- Si(001) surface with a 2×1 surface unit cell and Br termination, reaction H(g) + Br* → HBr(g) (abstraction by a radical) at a surface Si atom, lateral cell area of 2.36 nm²: r2SCAN+rVV10 ΔE_ZPE of the intrinsic activation barrier (adsorbed state → TS) 0.00 eV, difference in zero-point energy between the transition state and the separated reactants 0.02 eV, ΔE_ZPE of adsorption, prior to reaction 0.03 eV, ZPE contribution to the overall reaction energy, with reactants and products both at infinite separation 0.13 eV